Simulation summary

When Sm₂BiO₂ (space group I4/mmm, tetragonal) is calculated with GGA-PBEsol, the volume per atom is 21.0 Å^3/atom. When the (010) surface of Sr2FeNbO6 (space group P21/c) (8.3 Å film) is calculated with r2SCAN+rVV10 (remark: not the ground state), the maximum local spin moment is 4.039 μ_B. We ran r²SCAN on a 2D form of GaSF (space group Pnnm, orthorhombic) (2-layer-thick film) and found that its ionisation energy is 8.89 eV. When AlGa₂N₃ (1 0 0) (space group Cmc2₁, orthorhombic) (slab thickness = 9.5 Å) is calculated with GGA-PBEsol, the electron affinity χ is 3.74 eV. We ran AM05 on YPdAu₄ (space group R3m, rhombohedral) (remark: doubtful: it includes the strain energy of another functional's geometry) and found that its formation enthalpy is -0.51 eV/atom. When Mg at the Ca position (MgCa) (site 3 of 3) in SrCa₃Cu₄ (space group P3m1, trigonal) (site fraction 1/12) is calculated with r2SCAN+D3(BJ)-ATM, the density of states within about 0.4 eV of the Fermi energy is 0.575 states/eV per atom. When ZrNbSn2Te2Se6 (space group Pm) is calculated with BEEF-vdW (remark: doubtful: it includes the strain energy of another functional's geometry), the mixing energy relative to ZrNbSn₂Te₈ and ZrNbSn₂Se₈ in the Pm structure is -3.081 meV/atom. We ran r²SCAN on Mn₃CoAl₄ (space group P4/mmm, tetragonal) and found that its density of states within about 0.4 eV of the Fermi energy is 0.469 states/eV per atom, its spin polarization near the Fermi level is -32.67 % and its maximum local spin moment is 2.894 μ_B. We ran r²SCAN on Ta at the Nb position (TaNb) in Nb₂WCo₉ (space group P4/mmm, tetragonal) (site fraction 1/8) and found that its density of states within about 0.4 eV of the Fermi energy is 0.784 states/eV per atom. We ran r²SCAN on ZrTi₄Co (1 1 0) (space group P4/mmm, tetragonal) (slab thickness = 8.3 Å) (remark: doubtful) and found that its net magnetic moment μ is 0.00 Bohr magnetons per atom. We ran r²SCAN on Cd₂HgS₂Te (space group Imm2, orthorhombic) and found that its formation enthalpy is -0.55 eV/atom. When Ba₄PdZn₃ (space group Pmm2, orthorhombic) is calculated with AM05, the density of states within about 0.4 eV of the Fermi energy is 0.744 states/eV per atom.